DFT results

| formula | symmetry | case | theory | remark | thin-film resistivity at 295 K (5 nm thick) [μΩ cm] | thin-film resistivity at 295 K (10 nm thick) [μΩ cm] | thin-film resistivity at 295 K (20 nm thick) [μΩ cm] |
|---|---|---|---|---|---|---|---|
| platinum cobalt oxide | R3̄m, rhombohedral | monocrystalline with (112̄0) top facet, current flow along [11̄00], zero surface specularity | r²SCAN + a Boltzmann size-effect model | not checked against measurements; its bulk resistivity comes from a calculation that missed its lab check | 27.7 | 14.9 | 8.46 |